Calculated properties

compound	space group	system	functional	remark	result
Ni(C$_{2}$H$_{5}$)Cl* → NiCl* + C$_{2}$H$_{5}$* on Al-terminated Ni$_{2}$Al$_{3}$(10$\bar{1}$1)	-	-	harmonic transition-state theory on RPBE//rev-vdW-DF2	-	log10 k$_{fwd}$ (s⁻¹) at 200 °C 6.1; log10 k$_{fwd}$ (s⁻¹) at 300 °C 7.2; log10 k$_{fwd}$ (s⁻¹) at 400 °C 8.0; lg(k$_{rev}$/s⁻¹) at 300 °C, site-normalised, unit coverages 3.3
α-cristobalite SiO2(101) with 4.9 single silanols per nm²	-	band of the antisymmetric deformation of CH3 bonded to O (6 modes per cell) at the reacting site before the step O-Hf(OMe)3* → O-HfH(OMe)2* + H2C=O (earlier: Hf(OMe)4 monomer binds at O-H and loses OMe as MeOH), 1.6 nm² cell	PBEsol	not checked against measurements; rough, from few k-points	IR intensity per cell summed over both in-plane directions 20 km/mol
amorphous ZrO$_{2}$ with one added Sn atom	-	in charge state +3, E$_{F}$ = (E$_{VBM}$ + E$_{CBM}$)/2, averaged over the most favourable site per cell	DD-PBE0 on r2SCAN geometries	not checked against measurements; a learned potential made the glass	solution energy referenced to the isolated Sn atom -2.95 eV
Al(N(CH$_{3}$)$_{2}$)3* → Al(N(CH$_{3}$)$_{2}$)2* + N(CH$_{3}$)$_{2}$* on the Al-terminated (100) surface of RuAl with 16.1 O/nm² preadsorbed	-	1.61 nm² of surface per periodic cell	harmonic transition-state theory on rev-vdW-DF2	this method missed its lab check on clean surfaces' barriers; the surface itself rearranges; counts from the reactant's rearranged layer; the top may be too high, as its layer is in a higher form than the reactant's; may include a further rebuilding of the surface; any barrier to entering the layer is left out; only an estimate, as no saddle converged; may be too fast, as any rise to the separated fragments isn't counted	common logarithm of the reaction probability per surface collision from the gas phase at 300 °C, layer blocking not included 0.0
gaseous Ru(EtCp)Et	-	name: ethyl(ethylcyclopentadienyl)ruthenium	binary-encounter-Bethe (BEB) theory on G0W0 levels//ωB97X-D3(BJ)	not checked against measurements	k$_{iz}$ (Maxwellian, T$_{e}$ = 2 eV) 2.5e-15 m³/s; k$_{iz}$ (Maxwellian, T$_{e}$ = 3 eV) 1.3e-14 m³/s; k$_{iz}$ (Maxwellian, T$_{e}$ = 5 eV) 6.2e-14 m³/s; k$_{iz}$ (Maxwellian, T$_{e}$ = 10 eV) 2.6e-13 m³/s
SiH$_{3}$SiH$_{2}$SiH$_{2}$ adsorbed on Si-terminated NbSi$_{2}$(10$\bar{1}$2) precovered with 16.9 Nb per nm²	-	1.53 nm² of surface per periodic cell	rev-vdW-DF2	the surface itself rearranges; the layer rearranges into a lower form than its reference; an adsorbed state may be short-lived; the layer is metastable	shortest Si–Nb bond length between adsorbate and surface 2.58 angstrom; shortest H–Nb bond length between adsorbate and surface 1.93 angstrom; longest Si–H bond in the adsorbed species 1.71 angstrom; longest Si-Si bond length in the adsorbate 2.38 angstrom
H-elimination step cyclo[CH$_{2}$CH$_{2}$CH$_{2}$CHCH]* → cyclo[CH$_{2}$CH$_{2}$CHCHCH]* + H* on a Ti$_{5}$Si$_{3}$(0001) slab with Si/Ti termination	-	-	harmonic transition-state theory on optB88-vdW//rev-vdW-DF2	the same calculation in rev-vdW-DF2 missed its lab check on barriers; the program warned about an electronic state	log10 k$_{fwd}$ (s⁻¹) at 200 °C 5.9; log10 k$_{fwd}$ (s⁻¹) at 300 °C 7.1; log10 k$_{fwd}$ (s⁻¹) at 400 °C 8.0; lg(k$_{rev}$/s⁻¹) at 300 °C, site-normalised, unit coverages 0.1; log10 γ at 300 °C, γ = reaction probability per gas-surface collision 0.0
the gas-phase abstraction SiH(N(CH3)2)3 + NH2 → SiH(N(CH2)(CH3))(N(CH3)2)2 + NH3	-	-	ωB97X-D3(BJ)	-	activation entropy at 298 K and 1 bar relative to the separated reactants on the doublet surface -135.9 J/(mol K); ZPVE term in the enthalpy barrier for the doublet channel with respect to infinitely separated reactants -0.2 kJ mol⁻¹
wurtzite GaN	P63mc	B on Ga's site next to Be on Ga's site, charge 0, spin 1/2, about Cs symmetry, nucleus: Ga with 4 N at 1.92 to 2.01 Å, 2.01 Å from the atom with the most spin, mean of 2 alike	HSE06	the isotropic part lacks core polarization	A$_{iso}$(⁶⁹Ga) -89.7 MHz; axial hyperfine coupling constant b of ⁶⁹Ga (with A∥ = a + 2b) -1.46 MHz
ordered In$_{0.25}$Al$_{0.75}$As	No. 215	B at an interstitial site, alloy with ordered site occupancies	G₀W₀@r2SCAN + r2SCAN relaxation energies	a charge may not be stable; a lower state may be missing; not converged with the cell's size; not checked against measurements	E(+3/+1) - E$_{VBM}$ 0.09 eV
A-lanthanum oxide	-	Zn atom occupying a La lattice site, charge +1, spin 1, about Cs symmetry, nucleus: O with 1 Zn at 2.00 Å and 3 La at 2.45 to 2.63 Å, 3.1 Å from the atom with the most spin	HSE06	a lower, rearranged state exists	¹⁷O isotropic hyperfine coupling constant -4.37 MHz; ¹⁷O anisotropic hfi parameter (A∥ − a)/2 -3.63 MHz; eQV_zz/h at the ¹⁷O nucleus -2.72 MHz; EFG asymmetry parameter η 0.58; net unpaired spin inside the atomic Voronoi polyhedron 0.068 electrons; local s-channel spin population (PAW-sphere projection) 0.002 electrons
H/Si(100)-(2×1) with one H at each end of every dimer	-	reaction Si-H* + AlCl3 → Si-Cl* + AlHCl2 (ligand's swap with surface hydrogen), calculated in a cell of 1.18 square nanometers	transition-state theory on rev-vdW-DF2//r2SCAN+rVV10	not checked against measurements; the products lie above the transition state	log10 of the first-order rate constant in s⁻¹ for barrier crossing from the adsorbed state at 300 °C 5.7; log10 of the first-order rate constant in s⁻¹ for barrier crossing from the adsorbed state at 400 °C 6.7
hydroxylated wz-ZnO(0001) (5.6 μ-OH nm⁻²)	-	Zn atom (in C2H5OZn; bonded to O, and to 2 O of the surface) of the adsorbed product of the step O-ZnEt* + N2O → O-Zn(OEt)* + N2 (earlier: ZnEt2 binds at O-H and loses Et as C2H6), coverage 0.92 × 10¹⁴ cm⁻²	r2SCAN+rVV10	the slab has an unscreened polarization field; the product may have lower forms	Zn-O bond distance 1.82 angstrom; length of the shortest bond from zinc to surface oxygen 1.85 angstrom; longest adsorbate–surface Zn–O bond 1.97 angstrom; height z (z = 0 at the top heavy atom of the adsorbate-free surface) 1.2 angstrom
3C-silicon carbide	No. 216	native Si interstitial, total magnetization (μB): 1 for q = +3, 2 for q = +2	r2SCAN	the spin is unsure; depends on the cell's size	mass-weighted atomic displacement between the relaxed +3 and +2 charge states 0.33 amu^½ Å; maximum atomic displacement between charge states +3 and +2 0.02 angstrom
aqueous reaction Si(NH$_{2}$)$_{3}$-NH$_{2}$ + OH⁻ (Si–N scission, SiN_x cluster model)	-	explicit solvation by 6 further H2O, 1 mol dm⁻³ etchant, by an associative mechanism	PBE0-D3(BJ)/SMD//B3LYP-D4	this method missed its lab check; the change with temperature is unreliable; ωB97M-V's Si-N barriers are far below those from measured etch rates	log10(k$_{Eyring}$/s⁻¹) per bond at 80 °C with 1 mol/L etchant 3.8
amorphous Ga-Zn oxide (Ga:Zn = 1:1)	-	Ga atom (bonded to 4 O; 3.82 Å from the defect) at an O vacancy (charge 0; the missing O was bonded to 1 Ga and 3 Zn; nearest metals Zn at 1.6 Å, Zn at 1.6 Å, Zn at 1.9 Å, Ga at 2.2 Å and Ga at 3.2 Å)	r2SCAN	such values missed their lab check; a learned potential made the glass	NQCC C_Q for Ga-71 14.6 MHz; EFG asymmetry parameter η 0.33
N3 Nb4	No. 139	Sn atom occupying a N lattice site, most stable of the symmetry-inequivalent sites, chemical-potential limits from the pure elements or the onset of spontaneous vacancies, other compounds neglected	r2SCAN	not checked against measurements	solution energy of Sn under Nb-rich conditions, relative to bulk Sn 7.33 eV; solution energy of Sn under N-rich conditions, relative to bulk Sn 9.50 eV
surface step H$_{2}$* + Cl* → HCl* + H* on Si-terminated HfSi(210) (axes b < c < a)	-	-	harmonic transition-state theory on RPBE//rev-vdW-DF2	freeing the products takes more than this barrier; a reactant or product has no intact minimum	log10 of the forward rate constant in s⁻¹ at 200 °C, per site at unit coverages -3.3; log10 of the forward rate constant in s⁻¹ at 300 °C, per site at unit coverages -0.5; log10 of the forward rate constant in s⁻¹ at 400 °C, per site at unit coverages 1.5
ordered Ga$_{0.125}$Al$_{0.875}$N	No. 8	Br atom occupying a N lattice site, ordered alloy, site 4b, coordination 3 Al + 1 Ga, mean host bond length 1.90 Å, pure-element chemical potentials	r2SCAN with HSE06 band edges	a lower state may be missing; not converged with the cell's size; not checked against measurements	formation energy with the Fermi level at midgap 4.96 eV; equilibrium charge state for a mid-gap Fermi level 2 e
cerium-doped cubic-phase SrTiO$_{3}$ (Pm-3m) (Ce on 3.7% of Ti sites, 6.2×10²⁰ Ce atoms per cm³)	-	neutral dopants in a periodic supercell, undoped r2SCAN lattice parameters, without SOC	LAK on r2SCAN geometries	not checked against measurements; forms that distort the whole host were lower	conduction band velocity normalized to the undoped band's at the level one electron per dopant would reach (corrected for the dopant array's band folding) 1.01; spectral weight of the unfolded conduction band at the level corresponding to one electron per dopant 75 %; Ce character of the CB (at E$_{F}$ for 1 e⁻ per dopant) 0.2 %; site-projected conduction-band weight (replaced atom, before doping, at the level reached with one electron per dopant) 3.6 %
gaseous Si(tBu)Cl2	-	name: (tert-butyl)dichlorosilicon	binary-encounter-Bethe (BEB) theory on Hartree-Fock orbitals with an ωB97M-V threshold	this method missed its lab check	maximum total ionisation cross section by electron impact 19.3 Å²
diamond-cubic germanium	-	Si-H pair (Si$_{\mathrm{Ge}}$–H$_{\mathrm{i}}$), at the measured lattice, charge 0, spin 1/2, about C3v symmetry, nucleus: Ge with 4 Ge at 2.43 to 2.45 Å, 6.65 Å from the atom with the most spin, mean of 3 alike	r2SCAN on HSE06 geometries	this charge is never the stable one; probably depends on the cell's size; the isotropic part lacks core polarization	a$_{iso}$(⁷³Ge) -12.2 MHz; ⁷³Ge axial hyperfine parameter b (defined by A∥ = a + 2b) 0.26 MHz
gas-phase protonolysis AlH(CH$_{3}$)$_{2}$ + (CH$_{3}$)$_{3}$CNH$_{2}$ → AlH((CH$_{3}$)$_{3}$CNH)(CH$_{3}$) + CH$_{4}$	-	-	PW6B95-D3(BJ)//ωB97X-D3(BJ)	the same calculation in ωB97M-V missed its lab check on activation energies	enthalpic barrier at 298 K from infinitely separated reactants along the singlet reaction path 10.2 kJ mol⁻¹
gaseous Zr(OH)2	-	name: dihydroxozirconium	binary-encounter-Bethe (BEB) theory on G0W0 levels//ωB97X-D3(BJ)	not checked against measurements; a ground state's spin is unsure	total ionization cross section at an incident electron energy of 8 eV 0.668 Å²; total ionization cross section at an incident electron energy of 10 eV 1.49 Å²; total ionization cross section at an incident electron energy of 12 eV 2.19 Å²; total ionization cross section at an incident electron energy of 15 eV 3.65 Å²; total ionization cross section at an incident electron energy of 20 eV 5.66 Å²; total ionization cross section at an incident electron energy of 30 eV 8.04 Å²